DFT results

formula & system & method & remark & Ir 4f7/2 core-level binding energy relative to EF (calibrated against one experimental peak) [eV] & XPS chemical shift of Ir 4f7/2 from the substrate component [eV] & Ir 4f7/2 CLS in the initial-state approximation, relative to the substrate peak [eV] & final-state contribution to the Ir 4f7/2 core-level shift relative to the substrate peak [eV] \\
\hline
uncovered (111) face of iridium & surface Ir atom (bonded to 9 Ir, and to S of the adsorbate; 0.1 Å above the adsorbate-free surface's top heavy atom) beside intact adsorbed EtSH, at a coverage of 0.98/nm² & r²SCAN ΔSCF on r²SCAN+rVV10 geometries & its lab check passed, but had no case like this & 60.69 & -0.12 & -0.29 & 0.17 \\